DFT results

DD-RSH-CAM predicts that Br on N's site in BN (F-43m) has a FWHM at 300 K of the luminescence from hole capture by a centre of charge +1 of 0.83 eV. rev-vdW-DF2 gives the band of the Hf-O stretch of O bonded to three Hf and Mo (mixed with the Hf-O stretch of O bonded to Hf and Mo; Mo-O stretch of O bonded to three Hf and Mo; one mode per cell) at the reacting site before the step O-H* + O-MoO2Cl* → (O)2MoO2* + HCl (earlier: MoO2Cl2 binds at O-H and loses Cl as HCl) on hydroxylated m-HfO2(-111) with 2.3 terminal and 2.3 bridging OH groups per nm² (supercell cross-section 1.3 nm²) (remark: not checked against measurements; other bonds also changed, which the equation doesn't show; less sure, as it couples to atoms that were held) an IR intensity per cell with the field normal to the surface of 0.5 km/mol. HSE06 predicts that O2 as a molecular interstitial in an amorphous oxide with cation composition In:Ga = 1:5 (adjacent to a void, where the charge 0 state is a triplet O2 molecule with no metal bound to either O) (remark: a learned potential made the glass; not checked against measurements, and a related check on crystals missed; one site in one model) has a trap depth Ec − Et (0/2-) of 0.71 eV, a trap depth Ec − Et (0/-) of 0.49 eV and a trap depth Ec − Et (-/2-) of 0.94 eV. r²SCAN molecular dynamics gives a recoiling W atom in WSe2 (2H polytype, bonded to 6 Se, 150-atom cell at 0 K, at r2SCAN+rVV10's lattice, kicked along [-0.32 1 -0.68 -0.47], 16° from pointing at a bonded neighbour, on a line that passes 0.7 Å from the Se atom 2.4 Å ahead, one trajectory after a recoil of 39.1 eV) a total number of atoms left in interstitial, off-lattice or antisite positions of 3, a number of replacement atoms (excluding antisites) of 0.00 and a final displacement of the primary knock-on atom of 3.6 angstrom. r²SCAN+rVV10//rev-vdW-DF2 gives Si3H8* ⟶ SiH3SiH2* + SiH3* on Co/Si-terminated CoSi(100) with an acetylacetonate areal density of 2.6 per nm² (1.56 nm² cell, acac: acetylacetonate) (remark: the same calculation in rev-vdW-DF2 missed its lab check on clean surfaces' barriers; an adsorbate has partly split; it may split as it lands; the slab's lower magnetic state isn't used) an energy barrier for the surface reaction from the adsorbed initial state of 1.09 eV. r2SCAN predicts that an In atom (with a share of the trapped electrons; neighbours O at 2.06, 2.11 and 2.18 Å; nearest metal Ga at 2.63 Å; 1.62 Å from the defect) at an O vacancy (charge 0; the missing O was bonded to 1 In, 1 Ga and 2 Zn; nearest metals In at 1.6 Å, Ga at 1.9 Å, Zn at 2.1 Å, Zn at 2.1 Å and Zn at 3.5 Å) in amorphous In-Ga-Zn oxide (In:Ga:Zn = 1:3:6) (remark: not checked against measurements; a learned potential made the glass; with the core hole its sign may differ) has an initial-state ΔBE(In 1s) vs. the In mean in the defect-free film of 0.61 eV and an In 1s binding energy shift without final-state effects, relative to the same atom in the absence of the defect of 0.58 eV. LAK on r²SCAN geometries predicts that an O atom (bonded to 2 In and 2 Zn at 1.96 to 2.15 Å) in amorphous 2:1:2 indium-gallium-zinc oxide (defect-free, melt-quenched sample 7) (remark: such values missed their lab check; a learned potential made the glass) has a ¹⁷O QCC (C_Q) of -1.62 MHz. HSE06 on r²SCAN geometries predicts that Nb_Si at the Si core of the Lomer edge dislocation in SiC (F-43m, cubic) (Burgers vector 1/2⟨110⟩, line along ⟨110⟩, glide plane (001), core structure: 5/7 ring, one defect per 12.3 Å of line) (remark: the same calculation in r2SCAN missed its lab check in Si; the crystal between the cell's cores is strongly sheared) has a defect–dislocation interaction energy, attraction counted as positive, Fermi energy 0.34 eV above the valence band edge of 1.47 eV and a defect–dislocation interaction energy, attraction counted as positive, Fermi energy 2.18 eV above the valence band edge of 1.93 eV. HSE06 (partly with r²SCAN force constants) + T-matrix and Boltzmann transport gives a magnesium interstitial (Mg_i) in ZnO (defects of charge +2, no scattering by free electrons or holes, mean over crystal directions) (remark: the same calculation in r2SCAN missed its lab check on dopants that give free carriers; the defect's scattering is probably a little low; rough, as an atom is too loosely held to be harmonic) a lattice contribution to the thermal conductivity at 300 K with 1 × 10¹⁷ defects per cm³ of 54.1 W/(m·K), a κph (T = 300 K, n_def = 1 × 10¹⁸ cm⁻³) of 53.3 W/(m·K), a κ_lat(300 K) at a defect concentration of 1×10¹⁹ cm⁻³ of 48.4 W/(m·K), a κph (T = 300 K, N_def = 1 × 10²⁰ cm⁻³) of 29.5 W/(m·K) and a lattice thermal conductivity at 300 K for a defect concentration of 1 × 10²¹ cm⁻³ of 8.32 W/(m·K). rev-vdW-DF2 predicts that an ordered monolayer of the sulfonic acid C18H38O3S (R-SO3H → RSO3* + ½ H2, R = octadecyl) on clean Au(111) (areal density 3.92 nm⁻², 2-molecule supercell) (remark: this kind of calculation missed its lab check; such tilts were far too large; without the herringbone reconstruction) has an average angle between the molecular tails and the surface normal of 47 °. r²SCAN ΔSCF on r²SCAN+rVV10 geometries predicts that a surface Zr atom (bonded to 6 O, and to N of the adsorbate; 1.2 Å below the adsorbate-free surface's top heavy atom) beside the adsorbed product of the step O-Zr(C5H5)(NMe2)2* → O-Zr(C5H5)(NMeCH2)* + HNMe2 (earlier: ZrCp(NMe2)3 binds at O-H and loses NMe2 as HNMe2) on monoclinic ZrO2(-111) hydroxylated to 4.5 bridged OH groups/nm² (adsorbed at a surface density of 0.75 × 10¹⁴ per cm²) (remark: its lab check passed, but had no case like this; its calibration, in a metal, may not carry over; the product may have lower forms; less sure, as electrons probably drifted into a level that the hole pulls down; less sure for a transition metal in a compound) has a Zr 3d5/2 core-level binding energy (CLBE, from the surface's pre-adsorption vacuum level, aligned to one measured peak) of 186.13 eV. LAK on r²SCAN geometries gives a Zn atom (bonded to 4 O; 3.90 Å from the defect) at an O vacancy holding one H (charge -1; as H on metal; the missing O was bonded to 1 In, 1 Ga and 1 Zn; nearest metals In at 1.8 Å, Zn at 2.1 Å, Ga at 2.3 Å, In at 3.2 Å and In at 3.3 Å) in amorphous 2:3:1 indium-gallium-zinc oxide (remark: such values missed their lab check; a learned potential made the glass; it may ionize in a larger cell; metals trap two of the electrons, and in HSE06 such forms are almost never as stable as charge +1; includes a lasting rearrangement of the glass; the sign means little, as η is near 1) a ⁶⁷Zn quadrupolar coupling constant C_Q of -19.2 MHz. HSE06-D3(BJ)//r²SCAN+rVV10 predicts that the etch step (*Ge)GeH2(OH) + H(g) → *Ge• + GeH3(OH)(g) (H• breaking the last Ge-Ge back bond) on Ge(111) whose top-layer Ge atoms each carry one H (1.25 nm^2 surface supercell) (remark: this method missed its lab check on barriers; no saddle was found; semilocal DFT tends to lower or remove radicals' barriers) has an Ea,overall (largest rise from any state to a later one, incl. desorption) of 0.35 eV. r²SCAN+rVV10//rev-vdW-DF2 gives the reaction SiI3OC(CH3)(CHC(CH3)(O))* → acac* + SiI3* on Ni/Si-terminated NiSi(010) (axes b < a < c) (acac: acetylacetonate) (remark: the same calculation in rev-vdW-DF2 missed its lab check; it probably has a faster way to split; only an estimate, as no saddle converged) an ETS − E(gas-phase reactant) of -2.89 eV. HSE06 predicts that Nb on Ga's site in β-Ga2O3 (C2/m) (charge +1, spin 1/2, on the Ga site with 6 O at a mean 2.00 Å, about Cs symmetry, nucleus: Nb with 6 O at 1.97 to 2.14 Å, part of the defect and with the most spin) (remark: not checked against measurements) has a CQ(⁹³Nb) of 53.4 MHz and a ηQ of 0.85. r²SCAN+rVV10 predicts that the reaction Ge-Se + H2S → Ge-SH + H-Se of one molecule with one Ge-Se bond in a-GeSe2 (at the TS of a reactive Ge–Se bond of 2.38 Å, one chosen for a low product, attacked Ge bound to 4 Se, leaving Se bound to 2 Ge, angle 81° to the bond) (remark: a learned potential made the glass) has a net atomic charge on the attacked Ge (Bader) of 1.02 e, a net atomic charge of the leaving Se from Bader analysis of -0.63 e, a Bader charge of the sulfur from the molecule of -0.13 e and a net Bader charge on the transferring H of 0.15 e. rev-vdW-DF2 predicts that cyclo[CCH(O)CH2CH2CHCHCH2CH2](ads) + O(ads) → cyclo[CCH(O)CH2CH2CCHCH2CH2](ads) + OH(ads) on Ir(100) (remark: this method missed its lab check) has a barrier height from the separately adsorbed reactants of 1.26 eV. r2SCAN predicts that silver interstitial at the 90° Shockley partial in Si (Fd-3m, cubic) (Burgers vector 1/6⟨112⟩, line along ⟨110⟩, glide plane (111), core structure: glide set, with the single-period reconstruction, one defect per 15.4 Å of line) (remark: this method missed its lab check; the clean core has a lower form, which was corrected for) has a binding energy to the dislocation in charge state +1 (positive = attractive) of 0.99 eV. r²SCAN with semicore states predicts that an In atom (bonded to 6 O at 2.07 to 2.51 Å) in amorphous In-Ga-Zn oxide (In:Ga:Zn = 3:2:1) (defect-free, quenched sample 4) (remark: such values missed their lab check, which had only other elements; a learned potential made the glass) has a quadrupole coupling constant C_Q of ¹¹⁵In of -347 MHz. ωB97X-D3(BJ) gives the gas-phase protolysis Co(Me-amd)2 + N2H4 → Co(Me-amd)(NH2NH) + HMe-amd (HMe-amd: N,N'-dimethylacetamidine, Me-amd: N,N'-dimethylacetamidinate) a new H–N bond length in the second product of 1.00 angstrom and a Mayer bond order of the second product's new hydrogen–nitrogen bond of 0.97. rev-vdW-DF2 predicts that SiH3SiH2 adsorbed on Mo(321) precovered with 6.3 Br per nm² (1.11 nm² cell) (remark: the layer rearranges into a higher form than its reference, and a lower one may exist) has a shortest interfacial Si–Mo bond, adsorbate Si to surface Mo of 2.45 angstrom, a shortest interfacial H–Mo bond, adsorbate H to surface Mo of 1.84 angstrom, a max. Si-H bond length (adsorbate) of 1.69 angstrom and a Si–Si bond length in the adsorbate of 2.63 angstrom. r2SCAN gives an O dangling bond (backed by one Ge) with F in place of the O near the interface of GeO2 on Ge(001) (5.0 Å deep in a-GeO2, measured from interface 2) (remark: one site in one model; not checked against measurements) a passivation reaction energy (negative = exothermic) with F2 and O2 molecules as reservoirs, EF at mid-gap of Ge of -3.02 eV. r2SCAN predicts that cadmium diffusion via vacancies in TiAl3 (I4/mmm, tetragonal) (substitutional on the Al site, paired with V_Al) (remark: this method missed its lab check; an upper bound) has an activation energy of diffusion at a fixed vacancy concentration of 0.84 eV. r²SCAN+rVV10 gives the reaction H2(g) + CH3* → H* + CH4(g) (exchange with a surface group; the molecule's H atom bonds to the surface group's C atom, and the rest of the molecule stays on the surface) at a surface Ga atom on otherwise bare GaSb(110) (H bonded to a neighbouring Sb, A = 1.58 nm² per cell) a Bader charge of reacting C (TS) of -0.44 e. ωB97M-V//ωB97X-D3(BJ) gives the protolytic elimination of H2 from SiH2Cl2 + PH3 to form PH2SiHCl2 in the gas phase a 298 K reaction enthalpy of -8.8 kJ/mol, a ΔG of reaction at 100 °C and 1 bar of 0.0 kJ/mol, a ΔG of reaction at 200 °C and 1 bar of 1.9 kJ/mol, a ΔG of reaction at 300 °C and 1 bar of 3.3 kJ/mol and a ΔG of reaction at 400 °C and 1 bar of 4.5 kJ/mol. r²SCAN+rVV10 gives the reaction Si-H + HCl → Si-Cl + H2 of one molecule with one Si-H bond in a-Si:H with 10 at.% H (H12Si108 model) (one typical site, bond length 1.5 Å, first shell of attacked Si: H 1.50 Å, Si 2.33 Å, Si 2.35 Å, Si 2.48 Å, first shell of leaving H: 1 Si) (remark: barely checked against measurements; a learned potential made the glass; some cells of the glass have a lower form; probably about 0.2 eV too low, to judge by coupled cluster on molecules) a ΔE‡ (relative to the separated gas molecule and glass) of 1.06 eV. LAK on r²SCAN geometries predicts that an O atom (bonded to 4 In at 2.17 to 2.19 Å) in amorphous In2O3 (defect-free, melt-quenched sample 7) (remark: such values missed their lab check; a learned potential made the glass; the sign means little, as η is near 1) has a ¹⁷O QCC (C_Q) of -1.01 MHz. r2SCAN predicts that an In atom (bonded to 5 O; 2.71 Å from the defect) at interstitial H (charge +1; as a hydroxyl; nearest metals In at 2.3 Å, In at 2.6 Å, In at 2.7 Å, In at 2.9 Å and In at 3.3 Å) in amorphous 3:1:1 indium-gallium-zinc oxide (remark: such values missed their lab check, which had only other elements; a learned potential made the glass; includes a lasting rearrangement of the glass) has a quadrupole coupling constant C_Q of ¹¹⁵In of -230 MHz and an asymmetry parameter η of the electric field gradient tensor of 0.54. HISS gives defect complex V_O + 2 H near the heterointerface of an amorphous La2O3 film on amorphous SiO2 (0.5 Å deep in a-La2O3, measured from interface 1) (remark: one site in one model; shallow levels aren't counted; the passivant doesn't stay bonded at the defect; includes a wider rearrangement of the stack; its depth differs with its charge) a lowest-formation-energy charge state with the Fermi level at the valence band edge of amorphous La2O3 of 4 e and a q at EF = E_CBM of amorphous La2O3 of 0.00 e. rev-vdW-DF2 predicts that scission of surface-bound Si(CH3)2 into surface-bound SiCH3 and CH3 on Pt(111) (remark: not checked against measurements) has a reaction energy with each species adsorbed separately of -0.47 eV. r²SCAN+rVV10 on rescaled PBEsol geometries predicts that atomic O_ads on the (111) face of Al (Fm-3m, cubic) (O adsorbed in a threefold fcc hollow at the close-packed B step (triangular microfacet), coordinated to 2 edge and 1 terrace Al, one adsorbate every 8.5 Å along the step, unreconstructed stepped (332) with 13.1 Å wide terraces) (remark: not checked against measurements) has a ΔE vs. lowest-energy terrace site of 0.08 eV. TASK on r²SCAN geometries gives the P-4m2 phase of Si3Ge with carbon substituted for 1.56% of its germanium atoms (1.9×10²⁰ dopants per cm³) (chemically ordered alloy, periodic neutral impurities, r2SCAN lattice of the undoped host, spin-orbit coupling neglected) (remark: not checked against measurements) a change in VBM energy due to doping, with the host atom cores as reference of -0.005 eV, an unfolded spectral weight of the valence band maximum of 98 %, a C-projected weight of the valence-band edge of 0.3 %, an energy shift of the bottom of the conduction band on doping, with the cores of the host atoms lined up of 0.001 eV, an unfolded weight at the conduction band edge Ec of 98 % and a C-projected weight of the conduction-band edge of 0.6 %.